r2SCAN gives tetragonal SrIr₄Ge₆ (space group I4̄2m, #121) a Sr 4d partial density of states at the Fermi level per eV per Sr atom of 0.10, an Ir 5d partial density of states at the Fermi level per eV per Ir atom of 0.15, a Ge 4s partial density of states at the Fermi level per eV per Ge atom of 0.016 and a Ge 4p partial density of states at the Fermi level per eV per Ge atom of 0.15.

r2SCAN+rVV10 gives the 119Sn Mössbauer spectrum of tetragonal KSn₂Br₅ (space group I4/mcm, #140) a δ(Sn) relative to CaSnO₃ or SnO₂ of 3.96 mm/s, a ΔEQ(Sn) of -1.07 mm/s, a zz component of the Sn electric-field-gradient tensor in its principal axis system of 12.1 ×10²¹ V/m² and a Sn quadrupolar asymmetry parameter ηQ of 0.67.

r2SCAN predicts that tetragonal ScRu₂Ge (space group P4/mmm, #123) has an interband part of Im ε(ω) at a photon energy of 3 eV of 17 and an interband part of Im ε(ω) at a photon energy of 5 eV of 16.

r2SCAN gives monoclinic BaYCuS₃ (space group P2₁/m, #11) an electron mass parallel to the b-axis of 0.33 m_0, an electron effective mass along [100] of 0.46 m_0 and a me* (⊥ ab) of 30 m_0.

r2SCAN + spin-orbit coupling predicts that orthorhombic Mg₂SnO₄ (magnesium orthostannate) (space group Pbam, #55) has a spin splitting of the valence band of 0.00 meV, a k-linear spin-splitting coefficient of the valence band of 0.00 eV Å, a spin splitting ΔCB of 0.00 meV and a conduction-band spin-splitting coefficient α of 0.00 eV Å.

r2SCAN gives monoclinic Cs₂Ru₂OF₁₀ (space group P2/c, #13) a n(F 2p) per atom summed over filled states of 5.5 and a band center ε_2p − E_VBM of occupied F states of -2.96 eV.

r2SCAN+rVV10 predicts that orthorhombic RbCeAgSe₃ (space group Cmcm, #63) has an average volume of rubidium atoms by Bader partitioning of 27.7 Å^3, an average volume of silver atoms by Bader partitioning of 20.9 Å^3, an average volume of cerium atoms by Bader partitioning of 19.4 Å^3 and an average volume of selenium atoms by Bader partitioning of 34.5 Å^3.

r2SCAN gives tetragonal SrCuZnGe₂ (space group I4̄m2, #119) a shear elastic modulus of 48.5 GPa, an elastic modulus of 119 GPa, a lateral contraction ratio ν of 0.23, a density ρ of 6.27 g/cc, a bulk modulus B of 72.8 GPa and a universal anisotropy factor AU of 0.13.

r2SCAN gives tetragonal Sr₂MgAu₃In₄ (space group P4̄m2, #115) an intraband plasma frequency of 5.47 eV, an rms band velocity at the Fermi level of 7.71 ×10⁵ m/s, an interconnect figure of merit ρλ of 13.1 ×10⁻¹⁶ Ω m², a minimum unscreened plasma frequency of 4.85 eV, a maximum Drude plasma frequency of 5.75 eV and a ρλ product along the best axis of 11.5 ×10⁻¹⁶ Ω m².

r2SCAN+rVV10 gives La2PSe (space group R-3m) an interband part of Im ε(ω) at a photon energy of 0.5 eV of 6.4, an interband part of Im ε(ω) at a photon energy of 0.75 eV of 5.0, an interband part of Im ε(ω) at a photon energy of 1 eV of 1.9, an interband part of Im ε(ω) at a photon energy of 1.25 eV of 0.86, an interband part of Im ε(ω) at a photon energy of 1.5 eV of 0.52 and an interband part of Im ε(ω) at a photon energy of 2 eV of 0.76.

r2SCAN gives LaSi2 (space group C2/m) a DOS(EF) of 0.23 per eV per atom.

r2SCAN gives rhombohedral La₆CoZnIn₂ (space group R3̄, #148) an absolute value of the nuclear quadrupole coupling constant of cobalt of 1.52 MHz, a highest NQR transition frequency for Co of 0.325 MHz, a zz component of the Zn electric-field-gradient tensor in its principal axis system of 5.13 ×10²¹ V/m², a Zn quadrupolar asymmetry parameter ηQ of 0.00, an absolute value of the nuclear quadrupole coupling constant of zinc of 15.1 MHz and a highest NQR transition frequency for Zn of 4.54 MHz.

r2SCAN predicts that monoclinic KBeP (space group C2/m, #12) has a n(K 3p) per atom summed over filled states of 6.0, a band center ε_3p − E_VBM of occupied K states of -14.25 eV, a n(P 3p) per atom summed over filled states of 4.1 and a band center ε_3p − E_VBM of occupied P states of -1.80 eV.

r2SCAN gives tetragonal ScAlGe₂ (space group P4/mmm, #123) a DOS(EF) of 0.45 per eV per atom.

r2SCAN+rVV10 predicts that monoclinic RbTlOsCl₆ (space group C2, #5) has an electron effective mass at 4° from the a axis of 34 m_0 and an electron mass parallel to the b-axis of 36 m_0.

r2SCAN gives Na5Gd4Si4O16F (space group I-4) a zz component of the Gd electric-field-gradient tensor in its principal axis system of -12.7 ×10²¹ V/m², a Gd quadrupolar asymmetry parameter ηQ of 0.47, an absolute value of the nuclear quadrupole coupling constant of gadolinium of 389 MHz, a highest NQR transition frequency for Gd of 201 MHz, a zz component of the Si electric-field-gradient tensor in its principal axis system of 1.11 ×10²¹ V/m² and a Si quadrupolar asymmetry parameter ηQ of 0.27.

r2SCAN+rVV10 predicts that rhombohedral Pd₃Au₃Te₈ (space group R3̄m, #166) has an intraband plasma frequency of 2.94 eV, an rms band velocity at the Fermi level of 3.82 ×10⁵ m/s, an interconnect figure of merit ρλ of 23.4 ×10⁻¹⁶ Ω m², a minimum unscreened plasma frequency of 2.93 eV, a maximum Drude plasma frequency of 2.94 eV and a ρλ product along the best axis of 23.0 ×10⁻¹⁶ Ω m².

r2SCAN predicts that tetragonal Sc₄Ru₃Rh (space group I4/mmm, #139) has a cell volume per atom of 16.3 A^3/atom.

r2SCAN+rVV10 gives NH4F (space group P-43m) a zz component of the N electric-field-gradient tensor in its principal axis system of 0.00 ×10²¹ V/m², a zz component of the H electric-field-gradient tensor in its principal axis system of 2.53 ×10²¹ V/m², a H quadrupolar asymmetry parameter ηQ of 0.00, an absolute value of the nuclear quadrupole coupling constant of hydrogen of 0.175 MHz, a highest NQR transition frequency for H of 0.131 MHz and a zz component of the F electric-field-gradient tensor in its principal axis system of 0.00 ×10²¹ V/m².

r2SCAN gives hexagonal V (vanadium) (space group P6₃/mmc, #194) a CIELAB lightness L* of 83, an a* of 2, a yellowness (b*) of 7 and a C*ab of 7.

r2SCAN+rVV10 predicts that rhombohedral Bi₂GeSe₄ (space group R3̄m, #166) has a ΔE_hull of 27 meV/atom, an E_coh of 3.21 eV per atom, a density ρ of 7.08 g/cc and a DFT+SOC formation energy of -0.284 eV per atom.

r2SCAN predicts that FeCo2 (space group I4/mmm) has a real part of the dielectric constant at a wavelength of 633 nm of -4.1 and an imaginary part of the dielectric function at 633 nm of 15.

r2SCAN+rVV10 predicts that K2SbBr5 (space group C2) has a ΔEf of -1.28 eV per atom.

r2SCAN gives Ca2AgAl7 (space group P-4m2) an interband part of Im ε(ω) at a photon energy of 3 eV of 17 and an interband part of Im ε(ω) at a photon energy of 5 eV of 4.2.